Crystal & System & Functional & Remark & d$_{min}$(Rh–X), X = any neighbouring atom [angstrom] \\
\hline
amorphous Sc$_{2}$O$_{3}$ with one added Rh atom & charge state q = +1, lowest-energy site per supercell, averaged over supercells & r²SCAN & this method missed its lab check; a learned potential made the glass & 2.02 \\